DFT results

At the DFT-HSE06 level, Sr2TlIO6 (R3) shows a theoretical direct gap Eg,dir of 3.793 eV and a directionally averaged hole effective mass (harmonic mean) of 2.356 m₀.
According to optB88-vdW, CdHg2MgS4 (Cm) has a theoretical direct gap Eg,dir of 0.588 eV.
According to B1WC, Al8P5Sb3 (#6) (+2.25% biaxial strain in the (010) plane) has a theoretical direct gap Eg,dir of 1.241 eV.
According to AM05, the strontium calcium selenide SrCaSe6 (#81) (on the lattice of SrCaS6) has a theoretical direct gap Eg,dir of 1.087 eV.